ωB97M-V/SMD//B3LYP-D4 predicts that the AcOH-assisted H₂O cleavage of the Si-N bond of Si(NH2)3-N(SiH3)2 in water (Si₃N₄ cluster model) (associative attack at 1 molar etchant, with 3 more water molecules included explicitly) (remark: this method missed its lab check; in ωB97M-V/SMD it lies below a neighboring minimum, so is no barrier from that side) has a free energy of the hydrogen-transfer transition state TS2 with respect to the isolated reactants at 25 °C of -3.4 kJ mol⁻¹.
HSE06 (partly with r2SCAN force constants) + T-matrix and Boltzmann transport gives V on Si's site in β-Si3N4 (P63/m) (charge +1, no free-carrier scattering, 1e20 defects/cm³, averaged over directions) (remark: the same calculation in r2SCAN missed its lab check on dopants that give free carriers; the defect's scattering is probably a little low; this method makes the pure crystal's conductivity far too high) a defect-induced thermal resistivity at 300 K of 3.1 m K/kW.
r²SCAN predicts that the H-Ti pair (H(i)–Ti(Al)) in wurtzite AlN (P63mc) (spin-polarized, total moment 1 μB at charge state +1 and 0 μB at charge state 0, not the lowest-energy structure but a metastable one at charge state +1) (remark: one charge is never the lowest (negative U); this method missed its lab check) has an ε(+1/0) − Ev of 0.80 eV and an Ec − ε(+1/0) of 4.11 eV.
rev-vdW-DF2//r2SCAN+rVV10 gives the removal of one surface atom as TiF4(g) on reconstructed rutile TiO2(110) after fluorination, with terminal and bridging F and 3.5 O nm⁻² each replaced by 2 F (surface area of 1.15 nm² per cell) (remark: not checked against measurements; a rebuilt layer, which a real surface needn't reach; an upper bound; sensitive to the slab's thickness) an energy cost of removal at the easiest site found, with any ligands abstracted from the surface of 2.84 eV.
rev-vdW-DF2 gives the band of the skeletal bend at CH bonded to two C and Ir (mixed with the antisymmetric Ir-C stretch of CH bonded to two C and Ir; the lower in wavenumber of 2 such; one mode per cell) at the reacting site after the step O-H* + Ir(EtCp)(cod) → O-Ir(cod)* + EtCpH (cod = 1,5-cyclooctadiene) on hydroxylated (101) face of α-cristobalite SiO2 with 4.9 OH nm⁻² present as single silanols (in-plane cell area of 1.6 nm²) (remark: such values missed their lab check in r2SCAN+rVV10; the product may have lower forms) a harmonic frequency of 595 cm^-1.
ωB97X-D3(BJ) predicts that the gas-phase ligand exchange SiHCl3 + Si(CH3)3[N(CH3)2] ⟶ SiHCl2N(CH3)2 + SiCl(CH3)3 has a length of the newly formed Si–N bond in the first product of 1.69 Å, a Mayer bond index for the Si-N bond formed in the first product of 1.24, a charge on Si in the first product from Hirshfeld population analysis of 0.37 e, a new Si–Cl bond length in the second product of 2.08 Å, a Si–Cl Mayer bond order in the second product (new bond) of 1.09 and a Hirshfeld partial charge q(Si) in the second product of 0.39 e.
r²SCAN predicts that the H-S pair (H(i)–S(Ge)) in α-Ge (charge-state-specific ground-state geometry) has a relaxation volume in charge state +1 with the Fermi level at the valence band maximum of 11.2 Å³, a charge-state +1 relaxation volume, Fermi level pinned to the conduction band edge of 18.7 Å³, a dΔE_f/dε for (001) in-plane biaxial strain (positive in tension), q = +1, εF = 0 at the VBM of -66 meV/%, a minimum ∂E_form/∂ε over orientations, uniaxial tension along [110] with lateral relaxation, charge state +1, Fermi level at Ev of -74 meV/% and a maximum strain derivative of the defect formation energy over orientations, uniaxial tension along [110], charge state +1, Fermi level at the VBM of 10 meV/%.
PBEsol predicts that the band of the twist of CH2 bonded to N and Ru (mixed with the rock of CH2 bonded to N and Ru; rock of CH3 bonded to N; one mode per cell) at the reacting site after the step NMe2* → MeN=CH2* + H* (earlier: NMe2 is adsorbed alone) on uncovered (0001) face of ruthenium (in-plane cell area of 1.0 nm²) (remark: not checked against measurements; the product may have lower forms) has a per-cell infrared absorption intensity for light polarized normal to the surface of 0.2 km/mol.
DD-r2SCAN predicts that the H-C pair (H(i)–C(O)) in β-Ga2O3 (O site in a shell of 3 Ga, mean radius 1.91 Å, charge states 0 and -1 with net moments of 1 μB and 0 μB respectively) (remark: one charge is never the lowest (negative U); such values missed their lab check) has a luminescence band width at 0 K for capture of an electron by the defect with charge 0 of 0.57 eV.
r2SCAN on r2SCAN+rVV10 geometries predicts that a surface Si atom (bonded to 3 Ge, and to N of the adsorbate; 0.3 Å below the adsorbate-free surface's top heavy atom) beside intact adsorbed SiMe3(NHSiMe3) on buckled-dimer Si0.5Ge0.5(100)p(2×2) surface without adsorbates (0.82 nm⁻² coverage) (remark: one random arrangement of the alloy) has a ground-state Bader charge of Si of 0.60 e and a Q_Bader of Si (final state, incl. core-hole charge) of -0.02 e.
optB86b-vdW gives a SnSSe/SnSe2 van der Waals bilayer in AbC AbC stacking, upper SnSSe layer with S facing SnSe2, Se facing vacuum and Sn in between (sites labeled bottom to top, uppercase for anions and lowercase for cations, strained to the same lattice parameter) (remark: not checked against measurements; sensitive to the choice of valence shells) a vdW gap d_vdW (atomic plane to atomic plane) of 2.865 Å.
HSE06 gives a C dangling bond (backed by three Si, a C adatom on the hollow site) with added H near the interface of SiO2 on the polar faces of 4H-SiC (model 3) (a-SiO2, 0.4 Å from interface 1 with the Si-terminated (0001) face of 4H-SiC) (remark: one site in one model) an integrated spin density in charge state -1 of 1 Bohr magnetons and a maximum Hirshfeld spin moment on a single atom (Si), charge state -1 of 0.39 Bohr magnetons.
HSE06 gives Si-site N complexed with H in the vicinity of the Si(001)–Si2N2O interface (z = 3.9 Å into Si, with z = 0 at interface 1) (remark: one site in one model; an unsure charge correction; not checked against measurements) a H binding energy at fixed charge state q = +1 (free-atom reference, positive = bound) of 5.17 eV, an energy required to remove H as a free atom with EF at the top of the Si valence band of 4.99 eV and an E_bind (isolated H atom reference, EF = EV + Eg/2 of Si, > 0 if bound) of 4.28 eV.
r2SCAN on r2SCAN+rVV10 geometries predicts that the reaction Si-C + H2S → Si-SH + H-C of one molecule with one Si-C bond in H-free amorphous silicon oxycarbide with 9 at.% C (Si42C10O64 model) (lowest among the bonds of this kind examined) (remark: the same calculation in r2SCAN+rVV10 missed its lab check on reaction energies; the glass is a bond-switching model) has an energy of the product minus that of the free molecule plus the empty glass of -1.79 eV.
ωB97M-V//r2SCAN+rVV10 gives SiMe4 adsorbed on hydroxylated monoclinic HfO2(001), with 7.6 bridging OH per nm² (non-dissociative adsorption, θ = 0.95 nm⁻²) (remark: not checked against measurements) an adsorption energy (negative if bound) of -0.57 eV.
LAK on r2SCAN geometries gives an O atom (bonded to 2 In and 1 Ga; 1.98 Å from the defect) at interstitial H (charge +1; as a hydroxyl; nearest metals In at 2.6 Å, Ga at 2.7 Å, In at 2.7 Å, In at 3.3 Å and In at 3.4 Å) in amorphous In-Ga-Zn oxide (In:Ga:Zn = 10:1:1) (remark: such values missed their lab check; a learned potential made the glass; includes a lasting rearrangement of the glass) a ¹⁷O quadrupolar coupling constant C_Q of 3.30 MHz.